With r²SCAN on HSE06 geometries, we obtain for the (Hf$_\text{Al}$ + V$_\text{Al}$) complex in alpha-Al$_2$O$_3$ (R$\bar{3}$c) (charge -1, spin 1/2, about C1 symmetry, nucleus: Hf with 6 O at 1.89 to 2.23 Å, part of the defect, 7.06 Å from the atom with the most spin) a site spin magnetisation (Voronoi-cell integration) of 0.000 electrons. With RPBE//rev-vdW-DF2, we obtain for the loss of one H atom from adsorbed CH$_3$ to the Al/Ru-terminated RuAl(110) surface, leaving CH$_2$* and H* (remark: not checked against measurements) a ΔE of reaction with adsorbates at infinite separation of -0.24 eV.